Calculated properties

formula  symmetry  case  theory  remark  result  observed
BiInAs₂  R3m, no. 160  -  rev-vdW-DF2  -  ρ 7.752 g/cc; nearest-neighbor distance averaged over all atoms 2.884 Å; a-axis lattice constant 4.028 Å; lattice constant c 21.66 Å; average distance from the In site to its 3 nearest neighbors 2.840 Å  -
Heusler GdAg₂In  -  -  DFT-PBEsol  -  density of states within about 0.2 eV of the Fermi energy 0.409 states/eV per atom; avg. Fermi velocity v_F 6.367 10⁵ m/s; spin polarization around the Fermi energy -24.74 %; highest spin moment of any atom 7.019 Bohr magnetons  -
CCl₃F₃Si  C2/m, no. 12  +1.6% uniaxial strain along [100]  HSE06+D3  -  maximum distance from Cl to its first-shell neighbors 2.009 Å  -
germane  Pmma, no. 51  -  rev-vdW-DF2  -  density of states within about 0.2 eV of the Fermi energy 0.148 states/eV per atom; energy relative to the P212121 phase 145.1 meV atom⁻¹  -
Pb₂CrWO₆  Fm3̄m, no. 225  -1.6% uniaxial strain along [110]  DFT-PBEsol  -  density of states within about 0.2 eV of the Fermi energy 0.196 states/eV per atom; spin polarization around the Fermi energy -93.59 %; highest spin moment of any atom 2.292 Bohr magnetons; strain energy 1.844 meV atom⁻¹; applied uniaxial stress (σ > 0 for tension) -3.001 GPa  -
CoPtPdNi₅  P4/mmm, no. 123  -  TM  -  net magnetic moment μ 0.73 μB per atom  -
Zr₃Pd₅  P4/mmm, no. 123  +0.75% uniaxial strain along [110]  DFT (r2SCAN)  -  average transverse strain -0.197 %  -
UCo₂Ge₂  I4/mmm, no. 139  +1.6% biaxial strain in the (001) plane  DFT (r2SCAN)  doubtful  strain energy 3.944 meV atom⁻¹; average of the two in-plane principal stresses (tension taken as positive) 2.275 GPa  -
Zr3IrCoNiAl3  P-6  +3.6% biaxial strain in the (0001) plane  SevenNet-0 (machine-learned potential)  -  volume per atom 16.7 A^3/atom  -
InSbSe₂Te  P3m1, no. 156  -  r2SCAN+D3(BJ)  -  computed electronic band gap 0.21 eV  -
W₄CuAgGa₂  Pm, no. 6  -  PET-OMat-S (machine-learned potential)  without LO-TO splitting  highest optical phonon frequency at Γ 213 cm-1  -
AlB2-type titanium diboride  -  +2.25% shear strain between [1-100] and [11-20]  WC  -  density of states within about 0.2 eV of the Fermi energy 0.134 states/eV per atom  -
B20 cobalt monogermanide  P2₁3, no. 198  -3.6% biaxial strain in the (001) plane  vdW-DF2  -  strain energy 11.00 meV atom⁻¹; average of the two in-plane principal stresses (tension taken as positive) -3.854 GPa  -
chalcopyrite copper gallium sulfide  I4̄2d, no. 122  -  DFT-PBEsol  -  electron band mass 0.13 m0  electron mass = 0.13 m_e (phase-shift-difference)
KNaBeGeCl6  R3  +1% biaxial strain in the (0001) plane  DFT (r2SCAN)  -  strain energy 0.278 meV atom⁻¹; average of the two in-plane principal stresses (tension taken as positive) 0.195 GPa  -
rhombohedral double perovskite Ba₂BiTaO₆  -  -  DFT-PBEsol  -  ε_s 82.0  -
VNiAs  Pnma, no. 62  -  PBEsol+DMFT  -  largest long-lived d-shell local moment in the paramagnetic state 0.517 Bohr magnetons; largest equal-time local magnetic moment of any d shell 2.014 Bohr magnetons; effective mass enhancement 1.510  -
CaAgBi  P4/nmm, no. 129  -  DFT (r2SCAN)  -  volume per atom 26.9 A^3/atom  -
Zn₈S₅Se₂Te  P3m1, no. 156  +1.5% biaxial strain in the (0001) plane  hybrid DFT (HSE06)  -  lowest photon energy hν with α ≥ 10 μm⁻¹ 3.850 eV; reflectance R at λ = 589 nm 18.82 %; refractive index at 589 nm 2.532; k at 589 nm 0.011; refractive index at 193 nm 3.045; k at 193 nm 1.974  -
LaBiSc₂O₆  Pmn2₁, no. 31  -  DFT-PBEsol  -  harmonic mean of the directional hole effective masses 2.133 m0  -
Hf₄ZrS₆Se₄  P3m1, no. 156  at 0.5 GPa  B1WC  -  computed electronic band gap 1.33 eV  -
TaFeIrNi  Pmmm, no. 47  -  DFT (LDA)  without LO-TO splitting  highest optical phonon frequency at Γ 259 cm-1  -
vanadium digermanide  Pnma, no. 62  -  DFT (r2SCAN)  -  ρ 7.156 g/cc; nearest-neighbor distance averaged over all atoms 2.557 Å; a-axis lattice constant 6.266 Å; unit-cell edge length b 3.412 Å; lattice constant c 8.518 Å; average distance from the V site to its 9 nearest neighbors 2.640 Å  -
MgPd₄Pt₄  I4/mmm, no. 139  -  AM05  -  density of states within about 0.2 eV of the Fermi energy 1.221 states/eV per atom  -